| crystal | space group | case | method | remark | result |
|---|---|---|---|---|---|
| ZrSeTe | P3m1 | free-standing 2D crystal, 3-layer slab | r2SCAN | doubtful | work function 4.97 eV |
| Pt2GeSi | Pmn21 | (100) surface, 3.6 Å film | PBEsol | - | mean distance to the nearest neighbour 2.430 Å; distance between the film's outermost nuclei 2.980 Å; shortest distance between two atoms 2.392 Å |
| VW3Ge2Si6(1 0 0) surface | C2/m | slab thickness = 3.9 Å | PBEsol | - | density of states within about 0.2 eV of the Fermi level 1.053 states/eV per atom |
| NaAg3Ge2S6 | P1 | - | r2SCAN | doubtful: the cell and its end members may not have kept one structure | energy of mixing from Ag2GeS3 and Na2GeS3 in the Cmc21 structure 6.302 meV/atom |
| ordered Sn0.25Si0.25Ge0.5S2 | C2 | - | PBEsol | - | energy of formation -0.36 eV/atom |
| TiTaNb2C4 | P4mm | (110) surface, 6.6 Å film | r2SCAN | - | work function 3.45 eV |
| ordered In0.25Al0.75N | P3m1 | Ti_{In} center, 1/4 substitution | r2SCAN | doubtful: it includes the strain energy of another functional's geometry | substitution energy -2.91 eV |
| P2Te3(0 1 0) surface | Pnma | slab thickness = 5.8 Å | HSE06 | - | electron affinity 4.53 eV |
| ScBiAl2O6 | P42/mcm | - | PBEsol | - | hole mass (harmonic mean over directions) 0.898 m_e |
| CaN2 | I4/mmm | - | PBEsol | - | density of states within about 0.2 eV of the Fermi level 0.448 states/eV per atom; mean Fermi velocity 5.439 10⁵ m/s |
| Sc5AlN6 | P2/m | Zr_{Sc} center (site 2 of 3), 1/10 substitution | PBEsol | - | lattice constant a 5.415 Å; lattice constant b 3.125 Å; lattice constant c 7.649 Å; mean distance from the doped site to its 6 nearest neighbours 2.229 Å; change in volume per atom 0.340 % |
| ordered TiGe0.5Si1.5(1 0 0) surface | C2 | slab thickness = 8.4 Å | PBE | doubtful: it includes the strain energy of another functional's geometry | surface energy 1.74 J/m2 |